scalar-relativistic r²SCAN gives an isolated neutral Sr–Nb atom pair (lowest electronic state found, spin-unrestricted) an expectation value of S² (0.3 Å apart) of 0.75, an expectation value of S² (0.35 Å apart) of 0.75, an expectation value of S² (0.4 Å apart) of 0.75, an expectation value of S² (0.45 Å apart) of 0.76, an expectation value of S² (0.5 Å apart) of 0.76 and an expectation value of S² (0.6 Å apart) of 0.76.

r²SCAN+rVV10 predicts that the reaction SiH2Cl2(g) → SiHCl2* + H* (dissociative adsorption; SiHCl2 goes to the P atom and H to the Si atom) at the two atoms of one dimer (bare Si and bare P) on 2×1 reconstruction of the clean Si(001) surface (2.36 nm² cell) has a length of the new Si-P bond in the product of 2.27 Å and a length of the new H-Si bond in the product of 1.49 Å.

DD-PBE0 gives interstitial H in amorphous In-Ga-Zn oxide (In:Ga:Zn = 3:2:1) (mean over sites, Fermi level at the conduction band minimum, against ½H2) (remark: a learned potential made the glass; not checked against measurements) a formation energy (charge +1) of -0.46 eV and a formation energy (charge -1, counting only the hydride at -1) of 0.86 eV.

r²SCAN + T-matrix and Boltzmann transport gives Se on O's site in bixbyite In2O3 in Ia-3 (neutral) (remark: this method missed its lab check) a lattice thermal conductivity at 300 K (1e17 defects/cm³) of 13.4 W/(m K), a lattice thermal conductivity at 300 K (1e18 defects/cm³) of 13.4 W/(m K), a lattice thermal conductivity at 300 K (1e19 defects/cm³) of 13.0 W/(m K), a lattice thermal conductivity at 300 K (1e20 defects/cm³) of 10.7 W/(m K) and a lattice thermal conductivity at 300 K (1e21 defects/cm³) of 6.34 W/(m K).